DD-PBE0 on HSE06 geometries gives B on Mg's site next to Ti on Mg's site in MgO in Fm-3m (charge -1, spin 1, about Cs symmetry, nucleus: B with 1 O at 1.35 Å, 1 Ti at 2.17 Å and 2 Mg at 2.51 Å, part of the defect, 2.17 Å from the atom with the most spin) (remark: the sign means little, as η is near 1) an e²qQ/h for ¹¹B of -3.18 MHz.

r2SCAN+rVV10 gives the etch step (*Si)SiBr3 + Cl2(g) → *SiCl + SiBr3Cl(g) (Cl2 breaking the last Si-Si back bond; once the site has reacted with 2 Br2) on Si(100)-(2×1), with one Br on each dimer atom (1.18 nm² cell) (remark: not checked against measurements; includes the strain of a crowded layer; may include the relief of strain in an etched pit) a relative energy of the separated products (separated reactants = 0) of -5.45 eV.